Task: estimate the HSEsol result for BiAl(BO3)2 (#148).
Answer: net magnetic moment 0.0 μB/atom

Q: What does r2SCAN+rVV10 give for Ti3P-type Ta3Si?
A: The net magnetic moment is 0.0 μB/atom.

Q: What does DFT-r2SCAN give for Ti4MoCo (#156)?
A: The net magnetic moment is 0.3 μB/atom.

Q: What does DFT-r2SCAN give for HfTa5C6 (C2/m)?
A: The net magnetic moment is 0.0 μB/atom.